First-principles data

compound	symmetry	case	theory	result
Sc2Mo	C2/m, no. 12	-	r²SCAN	bulk modulus B 79 GPa
Ga2GeSe	I-42d, no. 122	-	r2SCAN+rVV10	rigidity modulus 36 GPa; Young's modulus of elasticity 90 GPa
Li2ZnSiTe4	I-42m, no. 121	-	Boltzmann equation in r2SCAN	Wigner coherence term as a fraction of the total lattice thermal conductivity at 300 K (r2SCAN, Boltzmann transport) 1.22 %; ratio of largest to smallest principal lattice thermal conductivity at 300 K from the phonon Boltzmann equation at the r²SCAN level 2.13; 300 K lattice thermal conductivity (LTC) in the lowest-κ direction from r2SCAN Boltzmann transport calculations 3.26 W/(m·K); mean relative phonon linewidth at 300 K (BTE, r2SCAN) 1.07 %; mean phonon thermal conductivity at 300 K calculated with the r2SCAN functional 5.71 W/(m·K)
BiTiNbO6	Pna21	-	HSE	calculated min. direct gap 3.74 eV; calculated band-gap energy (incl. SOC) 3.62 eV; theoretical density 6.69 g/cc; E_compound − E_competing phases 24 meV/atom
AlSiCN	P3m1, no. 156	temperature: 300, mass of: Si, mass: 73.0	Boltzmann equation in r2SCAN, with Si's mass set to 73	r2SCAN Boltzmann-transport lattice thermal conductivity κ_lat at 300 K, averaged over x, y and z, with the mass of one element artificially changed 251.37 W/(m·K); lattice thermal conductivity along the most conductive direction at 300 K (BTE, r2SCAN, atomic mass of one element changed) 289.71 W/(m·K); lowest directional κL at 300 K (r2SCAN, phonon BTE, mass of one element altered) 174.68 W/(m·K); r2SCAN-BTE phonon thermal conductivity anisotropy factor (highest/lowest direction) at 300 K after changing the atomic mass of one element 1.66; direction-averaged κL at 300 K without isotope scattering (r2SCAN phonon BTE, modified atomic mass for one element) 280.46 W/(m·K); mean relative phonon linewidth at 300 K (BTE, r2SCAN, one element's mass changed) 0.22 %
La3Al2O7	I4/mmm, no. 139	-	r2SCAN, from the optical spectrum	Drude plasma frequency 1.88 eV
Ba2Mg3H10	C2/m, no. 12	-	r²SCAN	r2SCAN electronic dielectric constant 4.08
Ba3SrO4	Pm-3m, no. 221	-	r2SCANh	ion-clamped dielectric constant 3.64; frequency of the lowest-lying optic mode at the zone centre -71 cm^-1; highest Γ-point phonon frequency including LO–TO splitting 430 cm^-1
Ag3Se4Cl	R3m, no. 160	-	HSEsol	calculated min. direct gap 1.55 eV; calculated band-gap energy (incl. SOC) 1.41 eV; theoretical density 5.32 g/cc; E_compound − E_competing phases 22 meV/atom
Hf4ZrN5	I4/m, no. 87	-	r²SCAN	rigidity modulus 162 GPa; Young's modulus of elasticity 407 GPa
LaSnO	P4/nmm, no. 129	-	Boltzmann equation in r2SCAN	proportion of the phonon thermal conductivity due to interband tunnelling at 300 K in r2SCAN 3.42 %; mean relative phonon linewidth at 300 K (r2SCAN) 4.7 %
A15 Nb3Bi(110) surface	-	-	r²SCAN	E_surf 1.85 J m-2